Simulation summary

Br2CdCsI [No. 123], fixed CsPbIBr2 cell
functional: r2SCAN+D3(BJ)
remark: doubtful
hole mass (harmonic mean over directions): 1.385 m_e

ordered Ga0.5Al0.5N [No. 31], (100)-plane biaxial strain: +3%, cell clamped out of plane
functional: PW91
hole mass (harmonic mean over directions): 0.550 m_e

alpha-Bi2O5Se [No. 39], +1.5% [001] uniaxial strain, lateral dimensions fixed
functional: PBE+D3(BJ)
hole mass (harmonic mean over directions): 1.808 m_e
energy relative to the unstrained cell: 0.954 meV/atom
uniaxial stress, positive in tension: 1.645 GPa

SrAl2HfO6 [P4/mmm], at 3 GPa
functional: DFT (r2SCAN)
hole mass (harmonic mean over directions): 0.864 m_e

ilmenite-type MgO3Sn [No. 148], under 2.5 GPa pressure
functional: DFT (PBE)
hole mass (harmonic mean over directions): 2.026 m_e

ordered K0.5Rb0.5O4I [No. 166]
functional: DFT (PBEsol)
hole mass (harmonic mean over directions): 3.490 m_e

MgSc2GeO6 [P21/c], at 10 GPa
functional: DFT (r2SCAN)
hole mass (harmonic mean over directions): 1.242 m_e

CrMoO6, sheet, -0.5% biaxial strain in its plane
functional: DFT (r2SCAN)
hole mass (harmonic mean over directions): 1.142 m_e

InGa3Se3S [P3m1], +1% uniaxial strain along [0001]
functional: DFT (LDA)
hole mass (harmonic mean over directions): 0.224 m_e
energy relative to the unstrained cell: 0.155 meV/atom
uniaxial stress, positive in tension: 0.321 GPa

chalcopyrite As2MgSi
functional: DFT (LDA)
hole mass (harmonic mean over directions): 0.199 m_e

ordered Sn0.5Ge0.5TiO4 [No. 143], under 6 GPa pressure
functional: DFT (LDA)
hole mass (harmonic mean over directions): 2.623 m_e

LiAgF2 [Pmn21]
functional: DFT (PBE)
remark: doubtful
hole mass (harmonic mean over directions): 2.476 m_e

CuLaC2O6 [R-3]
functional: PBE+U+D3
remark: doubtful
hole mass (harmonic mean over directions): 4.697 m_e

Pb2ZrTiO6 [Amm2]
functional: DFT (PBE)
hole mass (harmonic mean over directions): 0.582 m_e

AgK5S3 [No. 189]
functional: DFT (PBEsol)
remark: doubtful
hole mass (harmonic mean over directions): 4.115 m_e

ordered Mg0.5Cd0.25Zn0.25O [No. 6], +0.8% isotropic strain within the (001) plane
functional: revPBE+D3(BJ)
hole mass (harmonic mean over directions): 0.884 m_e